DFT results

1. wurtzite AlN in P6₃mc, nearest-neighbor Vac_Al–Zn_Al pair, charge -1, spin 3/2, about Cs symmetry, nucleus: N with 2 Al at 1.83 to 1.84 Å and 1 Zn at 1.97 Å, with the most spin: r2SCAN on HSE06 geometries (remark: in a test radical the isotropic part was over 25% off the all-electron value) isotropic part of the nitrogen-14 hyperfine tensor 17.8 MHz, axial part b of the ¹⁴N hyperfine interaction (A∥ = a_iso + 2b) 11.6 MHz
2. BN in F-43m, Co on B's site, charge 0, spin 1, about Cs symmetry, nucleus: N with 3 B at 1.51 to 1.53 Å and 1 Co at 1.79 Å, 1.79 Å from the atom with the most spin: r2SCAN on HSE06 geometries (remark: in a test radical the isotropic part was over 25% off the all-electron value) isotropic part of the nitrogen-14 hyperfine tensor 5.18 MHz, axial part b of the ¹⁴N hyperfine interaction (A∥ = a_iso + 2b) 3.30 MHz
3. wurtzite GaN, nearest-neighbor Mg_Ga–Mg_Ga pair, charge -1, spin 1/2, about Cs symmetry, nucleus: N with 2 Ga at 1.93 Å and 2 Mg at 2.10 to 2.14 Å, with the most spin: r2SCAN on HSE06 geometries (remark: in a test radical the isotropic part was over 25% off the all-electron value) isotropic part of the nitrogen-14 hyperfine tensor 31.5 MHz, axial part b of the ¹⁴N hyperfine interaction (A∥ = a_iso + 2b) 26.1 MHz